DFT results

| Crystal | Functional | Remark | Upper-limit estimate of log10(k_∞ / s⁻¹) at T = 200 °C | Upper-limit estimate of log10(k_∞ / s⁻¹) at T = 300 °C | Upper-limit estimate of log10(k_∞ / s⁻¹) at T = 400 °C |
|---|---|---|---|---|---|
| gas-phase reaction W(CF3)F5 → WF5 + CF3 | a collision-limit estimate on PBE0-D3(BJ) | not checked against measurements | 2.5 | 5.6 | 7.7 |